Simulation summary

hydrogen interstitial close to the amorphous HfO2/amorphous SiO2 interface, on the a-SiO2 side, 0.8 Å from interface 1, bonds: 1 O at charge +1, 1 Hf at charge -1, Fermi level at the valence band maximum of a-HfO2, chemical potential from H2 molecules; r2SCAN meta-GGA (remark: one site in one model; the H stays a proton, with its electrons on the stack's own atoms; not converged with the cell's size; not checked against measurements); formation energy (charge 0) 1.90 eV
RuCp adsorbed on Ru(0001); optB88-vdW//rev-vdW-DF2 (remark: the same calculation in rev-vdW-DF2 missed its lab check); formation energy (against Ru(s), CH4(g) and H2(g)) 4.89 eV